DFT results

At the transition-state theory on optB88-vdW//r²SCAN+rVV10 (no better than guessing on published processes) level, the initial uptake of tricarbonyl(trimethylenemethane)ruthenium after the inhibitor butylphosphonic acid (100 Pa; a layer with a one-molecule gap in each cell wherever it stays) on clean Ru(0001) vs. AlN(0001) with 75% of the surface Al atoms terminated by NH2 and 25% by NH3 (at 10 Pa precursor) (remark: r2SCAN+rVV10 missed its lab check on sticking probabilities; first steps on ideal surfaces, not a film's selectivity; this approach missed its lab check on selectivity; uptake on AlN may be too low; uptake on Ru(0001) is rough) shows a log10 of the uptake rate ratio of Ru(0001) to AlN at 150 °C of -8.4 and a log10 of the uptake rate ratio of Ru(0001) to AlN at 250 °C of -7.1.